## Mg2B24C (100) surface (P-4n2), Mg2C termination above 2 B, from the bulk band edges
HSE06 hybrid DFT results
ionization potential (IP): 4.88 eV

## PrP3O9 (110) surface (C222_1), PrO termination above 2 O, from the bulk band edges
HSE06 hybrid DFT results
remark: 4f levels left out
ionization potential (IP): 7.73 eV

## N-Nb2O5 (C2/m), (001) surface, ending in 3 O over O, 3 O and 4 Nb, from the bulk band edges
HSE06 hybrid DFT results
ionization potential (IP): 7.11 eV
experiment: Nb2O5 (phase not stated): ionisation energy 7.79 eV

## La2CuS4 (001) surface (P2_1/c), S termination above La, from the bulk band edges
HSE06 hybrid DFT results
ionization potential (IP): 4.53 eV

## Zn3MoN4 (Pmn21), (110) surface, ending in Zn over N and Zn, from the bulk band edges
r2SCAN meta-GGA results
ionization potential (IP): 5.57 eV

## Ca6ZrSe8 (210) surface (Fm-3m), Se termination above 2 Ca (out of Ca2ZrSe2), Se, Ca2Se2 (out of Ca4Se2) and Se, from the bulk band edges
HSE06 hybrid DFT results
ionization potential (IP): 5.36 eV

## rock salt CaS (110) surface, half a plane of CaS termination above CaS, from the bulk band edges
HSE06 hybrid DFT results
ionization potential (IP): 5.45 eV

## podlesnoite (BaCa2(CO3)2F2), (111)-oriented surface, O termination above O and CaC, from the bulk band edges
HSE06 hybrid DFT results
ionization potential (IP): 7.18 eV

## Zn2Sn2As3P (110) surface (C2), half a plane of As termination above Zn, As and Sn, from the bulk band edges
r2SCAN+rVV10 results
ionization potential (IP): 4.58 eV

## Ba3SrIrO6 (10-11) surface (R-3c), O termination above BaSr, from the bulk band edges
HSE06 hybrid DFT results
ionization potential (IP): 2.65 eV

## Sr2Ge3O8 (C2/m), (31-1) surface, ending in O over O and Ge, from the bulk band edges
HSE06 hybrid DFT results
ionization potential (IP): 7.32 eV

## TiS3 (10-1) surface (P2_1/m), S termination above 2 S, from the bulk band edges
HSE06 hybrid DFT results
ionization potential (IP): 5.71 eV

## Cu2(PO4)F (10-1) surface (C2/c), O termination above CuO, from the bulk band edges
r2SCAN meta-GGA results
ionization potential (IP): 7.07 eV

## BiCuO3 (Pnma), (100) surface, ending in Bi over 2 O, from the bulk band edges
r2SCAN meta-GGA results
ionization potential (IP): 4.24 eV

## Pb(AsF6)F (-131) surface (P-1), half a plane of F termination above half a plane of As2F10, 2 F, Pb, Pb, half a plane of F and As2F10, from the bulk band edges
r2SCAN+rVV10 results
ionization potential (IP): 9.41 eV

## BaMg2Ti2O7 (Imm2), (110) surface, ending in half a plane of O over MgO, from the bulk band edges
HSE06 hybrid DFT results
ionization potential (IP): 7.07 eV

## C8H10Cl2MnN4O2 (110) surface (C2/c), Cl termination above half a plane of H and H, from the bulk band edges
r2SCAN+rVV10 results
ionization potential (IP): 5.50 eV

## antiperovskite K3AuO (100) surface, K2O termination above KAu, from the bulk band edges
HSE06 hybrid DFT results
ionization potential (IP): 3.22 eV

## Sc2AlF9 (10-10) surface (P-3m1), half a plane of F termination above F, from the bulk band edges
r2SCAN meta-GGA results
ionization potential (IP): 10.64 eV

## fergusonite LaNbO4 (C2/c), (110) surface, ending in La over O, from the bulk band edges
HSE06 hybrid DFT results
ionization potential (IP): 6.00 eV

## Li3NbO4 (100) surface (I-43m), Li3O3 termination above NbO, from the bulk band edges
HSE06 hybrid DFT results
ionization potential (IP): 7.29 eV

## BaSr2GaO4F (112) surface (I4/mcm), half a plane of Ga2F2 termination above O, from the bulk band edges
HSE06 hybrid DFT results
ionization potential (IP): 5.90 eV

## RbNa2NiO2 (101) surface (I4/mmm), half a plane of Rb termination above Na, from the bulk band edges
HSE06 hybrid DFT results
remark: The ionisation energy lies outside the usual range, so it may be wrong
ionization potential (IP): 2.05 eV

## Mg3CdTe4 (100) surface (P-43m), Cd (out of MgCd) termination above 2 Te, from the bulk band edges
r2SCAN+rVV10 results
ionization potential (IP): 5.85 eV

## Mg3NF3 (100) surface (Pm-3m), Mg2NF termination above MgF2, from the bulk band edges
r2SCAN meta-GGA results
ionization potential (IP): 5.21 eV

## β-NaAlO2 (110) surface, NaO termination above Na, from the bulk band edges
r2SCAN meta-GGA results
ionization potential (IP): 5.85 eV

## CuP2 (P21/c), (100) surface, ending in Cu over P, from the bulk band edges
r2SCAN meta-GGA results
ionization potential (IP): 4.23 eV

## Ca2Rh3O8 (C2/m), (100) surface, ending in Ca over 4 O, from the bulk band edges
r2SCAN meta-GGA results
ionization potential (IP): 4.26 eV

## MgNiO2 (I41/amd), (100) surface, ending in MgNiO2 over MgNiO2, from the bulk band edges
HSE06 hybrid DFT results
ionization potential (IP): 5.75 eV

## MgCdTe2 (102) surface (I-42d), MgCdTe2 termination above MgCdTe2, from the bulk band edges
r2SCAN+rVV10 results
ionization potential (IP): 5.87 eV

## wilhelmkleinite (ZnFe2(AsO4)2(OH)2), (001)-oriented surface, O termination above half a plane of Fe2O2 and AsO, from the bulk band edges
r2SCAN+U results
ionization potential (IP): 7.31 eV

## SbOCl (001) surface (P2_1/c), SbO termination above Cl, from the bulk band edges
r2SCAN meta-GGA results
ionization potential (IP): 6.36 eV